Simulation summary

crystal  symmetry  case  method  remark  result
Nb  Im3̄m  freestanding 1.16-nm-thick (100)-oriented thin film, 7 monolayers  r²SCAN  -  separation of atomic planes 1 and 2 from the top after relaxation 1.447 Å; separation of atomic planes 2 and 3 from the top after relaxation 1.676 Å; separation of atomic planes 3 and 4 from the top after relaxation 1.668 Å
decomposition of adsorbed Zn(acac) to adsorbed Zn and adsorbed acac on the (111) surface of copper  -  acac: acetylacetonate  r²SCAN+rVV10//rev-vdW-DF2  the same calculation in rev-vdW-DF2 missed its lab check  activation energy from the adsorbed reactant 0.96 eV